DFT-PBE run on In2NiSn in P3m1, at 8 GPa finished: volumetric change = -12.00 %